Q: What does r2SCAN+rVV10 give for LiGa3SnP4 [P63mc]?
A: The formation energy is -0.4 eV/atom.

Task: estimate the DFT (r2SCAN) result for MgBeSiO4 [Pnma].
Answer: static dielectric constant 8

Task: estimate the hybrid DFT (HSE06) result for La3In5O12 [Ia-3d].
Answer: calculated band gap 3.7 eV

Q: What does r2SCAN+U give for Tl2NiGeO6 [P21/c]?
A: The formation energy is -1.2 eV/atom.

Q: What does DFT (r2SCAN) give for a (100)-oriented ZnGaAs3 surface [Pnn2]?
A: The ionization potential is 4.9 eV.

Q: What does G0W0@r2SCAN give for HgSn4 [P6/mmm]?
A: The lifetime of electrons at 2 eV by G0W0 is 10.7 fs, the inelastic mean free path of electrons at 2 eV by G0W0 is 14.7 nm, the inelastic mean free path of electrons at 5 eV by G0W0 is 3.1 nm, the lifetime of holes at 2 eV by G0W0 is 8.4 fs and the inelastic mean free path of holes at 2 eV by G0W0 is 9.2 nm.

Q: What does DFT (r2SCAN) give for Ca3Fe2O7 [P21]?
A: The density is 4.22 g/cm³, the energy above competing phases is 1 meV/atom and the cohesive energy is 5.39 eV/atom.

Task: estimate the isotropic Eliashberg theory in r2SCAN result for Ti4NbN5 [I4/m] (spin-orbit: if heavy).
Answer: superconducting temperature by isotropic Eliashberg theory in r2SCAN, with any correction for spin-orbit coupling 13.7 K